Computed values

Q: What does r²SCAN give for BaMgS2 [Pmmn]?
A: The electron band mass is 0.49 m_e.

Task: estimate the MGGAC result for beta-tetrathiafulvalene (C6H4S4) (remark: doubtful).
Answer: electron band mass 2.64 m_e

Q: What does GGA-PBEsol give for zincblende Si0.5Ge0.5 [F-43m] (+2% [001] uniaxial strain, lateral dimensions fixed)?
A: The electron band mass is 0.27 m_e.

Task: estimate the AM05 result for Pd2TiZrSi2 [R3m] (+2.4% isotropic strain within the (11-20) plane) (remark: doubtful).
Answer: electron band mass 1.10 m_e

Task: estimate the r²SCAN result for Al2B2PAs3 [Cm].
Answer: electron band mass 0.28 m_e

Task: estimate the GGA-PBEsol result for NiBaF6 [R-3m] (+3% isotropic strain within the (0001) plane) (remark: doubtful).
Answer: electron band mass 2.15 m_e

Task: estimate the PBEsol+D3(BJ) result for Pb2Mg6Se4Te3S [Fmm2].
Answer: electron band mass 0.34 m_e

Q: What does v2-sregTM give for B6As5Sb [Pm] (remark: doubtful)?
A: The electron band mass is 0.30 m_e.

Measurements on ZnTe (cubic, F-43m) at ambient pressure find an electron mass of 0.122 m_e.
Task: estimate the GGA-PBEsol result for ZnTe [P6422] (at a pressure of 8 GPa).
Answer: electron band mass 0.23 m_e

Measurements on CdS (wurtzite, zincblende) find an electron mass of 0.21 m_e (300 K).
Task: estimate the HSE03 result for zinc-blende CdS [F-43m].
Answer: electron band mass 0.16 m_e

Task: estimate the MS0 result for AlGaIn5N7 [R3m] (-1.5% [0001] uniaxial strain, lateral dimensions fixed).
Answer: electron band mass 0.12 m_e

Task: estimate the SOGGA result for ZrPb2O2Se2 [I4/mmm] (+3% [110] uniaxial strain, lateral dimensions fixed).
Answer: electron band mass 0.24 m_e

Q: What does r²SCAN give for ScInN2 [P3m1]?
A: The electron band mass is 0.22 m_e.

Q: What does r²SCAN give for 3R-GaAgO2?
A: The electron band mass is 0.35 m_e.

Task: estimate the r2SCAN+D3(BJ) result for C7H6BrN3O4S2 [P1] (remark: doubtful).
Answer: electron band mass 4.12 m_e

Q: What does HSE06+D3 give for C4H5I3O3 [P-1] (at 6 GPa)?
A: The electron band mass is 0.75 m_e.

Q: What does GGA-PBEsol give for Zn5MgSeTe5 [P3m1]?
A: The electron band mass is 0.10 m_e.

Q: What does r2SCAN+D3(BJ) give for C8H8Br4 [P21/c] (at a pressure of 1.5 GPa) (remark: doubtful)?
A: The electron band mass is 2.16 m_e.

Q: What does HSE give for BiCa8PTe4Br2 [C222]?
A: The electron band mass is 0.36 m_e.

Q: What does rVV10 give for C6H6Se4 [P21]?
A: The electron band mass is 2.36 m_e.

Q: What does AM05 give for ZnHg2Cd2Te5 [I-4m2] (remark: doubtful: the gap is so narrow that the bands may be inverted)?
A: The electron band mass is 0.02 m_e.

Q: What does HSE06+D3 give for SiH3F [P21/c] (+0.75% [001]/[010] shear strain)?
A: The electron band mass is 0.98 m_e.

Task: estimate the GGA-PBEsol result for HfCd3Se2Br6 [P21/c] (remark: doubtful).
Answer: electron band mass 0.74 m_e

Q: What does r2SCAN+D3(BJ) give for C4H12CdI2N4Se4 [Fdd2]?
A: The electron band mass is 6.67 m_e.